First-principles data

According to G0W0+BSE, RbCsSc2Se4 [P-6m2] has a binding energy of the first direct exciton of 0.448 eV, an excitation energy of the lowest-lying bright excitonic state of 3.013 eV and a n(589 nm) with excitonic effects of 2.673. According to DFT (PBEsol), Cs₂H₄AsP [Imm2, no. 44] has a direction-averaged optical dielectric constant of 4.397 and a n_avg (long-wavelength limit, mean over directions) of 2.097. According to vdW-DF-cx, SnCd3Se2Te2 [R3m] has an electronic density of states near the Fermi level (within about 0.2 eV) of 0.161 states/eV per atom. At the MACE-MPA-0 (machine-learned potential) level, CaCo₂SiSb [I4mm, no. 107] (+2.4% (001) biaxial strain) shows a lowest zone-center optical phonon frequency (negative if imaginary) of 118.1 cm^-1. According to MACE-MPA-0 (machine-learned potential), Be4S3O [Amm2] has a volume per atom of 13 Å³ per atom. According to DFT-LDA, LaCeNi₂O₆ [R32, no. 155] (remark: doubtful: it includes the strain energy of another functional's geometry) has a ΔEf of -2.5 eV atom⁻¹. At the DFT (PBEsol) level, AgCuTlInTe₄ [I4̄, no. 82] (remark: without LO-TO splitting) shows a highest optical phonon frequency at Γ of 174 cm^-1. At the DFT (PBEsol) level, CaNiZnSi2 [I-4m2] shows a ΔEf of -0.5 eV atom⁻¹. At the LDA+SOC level, hafnium(IV) telluride (HfTe₂) [P6₃mc, no. 186] shows an electronic density of states near the Fermi level (within about 0.2 eV) of 0.317 states/eV per atom. At the optB88-vdW level, KInW2O8 [P-3m1] (remark: doubtful: it includes the strain energy of another functional's geometry) shows a ΔEf of -2.3 eV atom⁻¹. At the DFT (PBEsol) level, LaLuCu₂O₂Se₂ [P4mm, no. 99] (biaxially strained by +2% in the (100) plane, cell otherwise fixed) (remark: doubtful) shows an εs of 26. At the PET-OMat-S (machine-learned potential) level, Na₂ScSbTe₄ [P2/m, no. 10] shows a ΔEf of -0.8 eV atom⁻¹. At the MACE-MPA-0 (machine-learned potential) level, HfTaNbRu₃ [P4mm, no. 99] (remark: without LO-TO splitting) shows a highest optical phonon frequency at Γ of 177 cm^-1. According to r2SCAN+D3(BJ)-ATM, Ta2NbV3C3 [P3m1] has a ΔEf of -0.6 eV atom⁻¹. According to DFT-LDA, In₄NAs₂Bi [R3m, no. 160] (same cell size and shape as In₄NAs₂Sb) has an electronic density of states near the Fermi level (within about 0.2 eV) of 0.151 states/eV per atom. According to WC, V₂Al₃Zn₃ [C222, no. 21] has a magnetic moment of 0.0 μB/atom. At the DFT (PBEsol) level, NbTaWMo [Pmmm, no. 47] shows an electron-phonon resistivity at 300 K of 4 μΩ·cm. According to HSE06+D3(BJ), silicon monotelluride (SiTe) [Cmc2₁, no. 36] (-1% (010) biaxial strain) has a calculated energy gap of 1.1 eV. In the lab, unstrained SiTe (amorphous) shows an optical gap of 1.24 eV (mobility edge to mobility edge transition, pump-probe reflectivity). At the DFT (PBEsol) level, Hf₃VC₄ [Pmmm, no. 47] (same cell size and shape as Hf₃TaC₄) shows a calculated energy gap of 0.0 eV. According to r2SCAN meta-GGA, kotulskite (palladium monotelluride) (under uniaxial strain of +2.4% in the [11̄00] direction, other dimensions fixed) has a lowest zone-center optical phonon frequency (negative if imaginary) of 57.20 cm^-1. According to DFT-LDA, Y3Cu2PdIn3 [P-62m] has a volume per atom of 20 Å³ per atom. At the r2SCAN+rVV10 level, ScTaTiFe3 [I4/mmm] shows a volume per atom of 14 Å³ per atom. According to r2SCAN meta-GGA, Ti₃SnO₈ [Immm, no. 71] has a mean nearest-neighbour (NN) distance of tin for a coordination number of 6 of 2.047 Å. According to HSE06 hybrid DFT, Ca₄Au₄Sb₃As [Imm2, no. 44] has a calculated energy gap of 0.0 eV.